rev-vdW-DF2 gives the reaction Al(N(CH3)2)Br2* → Al(N(CH3)2)Br* + Br* on Al-terminated Al3Ta(110) a dTS(Al-Br), breaking bond of 3.40 angstrom, a modulus of the imaginary harmonic frequency of the transition structure on a rigid slab of 37 cm⁻¹, a net atomic Bader charges summed over the adsorbate in the transition state of -1.20 e and a change in forward activation energy on including zero-point energy of -0.02 eV.